{"formula": "Ta2Si", "sg": "I4/mcm, #140", "case": "isolated [110] nanowire with a diameter of 0.65 nm, made, longitudinal transport at 300 K, one 18-atom Ta12Si6 unit per period", "xc": "RPBE on rescaled r2SCAN geometries", "remark": "not checked against measurements; gapped, so only thermal carriers conduct and the value is very unsure", "ballistic conductance [G₀]": 0.782, "ballistic conductance per cross-sectional area [×10¹⁵ S/m²]": 0.180, "ratio to the bulk's ballistic conductance per area": 0.453, "ratio to the bulk's conductivity (at the same constant relaxation time)": 0.320, "share of the ballistic conductance in the better-conducting spin channel [%]": 50}
{"formula": "bare W(110)", "case": "ordered monolayer of the thiol C8H18S (R-SH → RS* + ½ H2, R = octyl)", "xc": "rev-vdW-DF2", "remark": "not checked against measurements; a small difference, which magnifies errors", "reaction energy per added molecule (on going from 3.54 to 4.04 per nm², negative if favourable) [eV]": -2.3}
{"formula": "Si dangling bond with three O back-bonds plus an added F atom near the interface between SiO2 and Si(001), model 2", "case": "in the amorphous SiO2, 2.6 Å away from interface 1", "xc": "HISS", "remark": "one site in one model; the site was built around H, so may be tight; a lower structure may be missing; not checked against measurements", "passivation reaction energy (negative if exothermic) exchanging atoms with F2 molecules (Fermi level at mid-gap of Si) [eV]": -6.48, "passivation reaction energy (negative if exothermic) from HF, releasing 1/2 H2 (Fermi level at mid-gap of Si) [eV]": -3.44}
{"formula": "GaAlSb2", "sg": "P-4m2", "case": "Ba on Ga's site, an ordered alloy", "xc": "r2SCAN+rVV10", "distance from the Ba atom to its nearest neighbour, Sb (charge 0) [Å]": 3.20, "displacement of the Ba atom from the lattice site (charge 0) [Å]": 1.19, "distance from the Ba atom to its nearest neighbour, Sb (charge -1) [Å]": 3.17, "displacement of the Ba atom from the lattice site (charge -1) [Å]": 1.31}
{"formula": "bare Ta(110)", "case": "ordered monolayer of the phosphonic acid C12H24F3O3P (R-PO(OH)2 → RPO3H* + ½ H2, R = 12,12,12-trifluorododecyl), 3.72 molecules per nm², 2 per cell", "xc": "rev-vdW-DF2", "remark": "this kind of calculation missed its lab check", "monolayer thickness (from the uncoated surface's top atom to the molecules', not counting H) [Å]": 14.7}
{"formula": "C2H6/β-Si3N4(0001) adsorption system, bare surface", "case": "coverage 0.67 per nm², reacted: split into C2H5 (on Si) and H (on N), 1 C-H bond opened", "xc": "rev-vdW-DF2//r2SCAN+rVV10", "remark": "not checked against measurements; the surface is metastable, as it has a lower form; other products may be lower", "reactive adsorption energy from the gas (negative if exothermic) [eV]": -1.89}
{"formula": "a single Mg adatom on bare cubic TaN(100), distorted", "xc": "rev-vdW-DF2", "remark": "the same calculation in r2SCAN+rVV10 missed its lab check on barriers; a soft, vacancy-free slab, unlike the real crystal", "hopping diffusion barrier in the easiest direction [eV]": 0.262, "hopping diffusion barrier in the second easiest direction [eV]": 0.328}
{"formula": "ZrSi2", "sg": "Cmcm, #63", "case": "isolated [100] nanowire with a diameter of 0.59 nm, made, longitudinal transport at 300 K, one 6-atom Zr2Si4 unit per period", "xc": "RPBE on rescaled r2SCAN geometries", "remark": "not checked against measurements", "ballistic conductance [G₀]": 2.95, "ballistic conductance per cross-sectional area [×10¹⁵ S/m²]": 0.828, "ratio to the bulk's ballistic conductance per area": 2.43, "ratio to the bulk's conductivity (at the same constant relaxation time)": 1.59, "share of the ballistic conductance in the majority spin channel [%]": 42}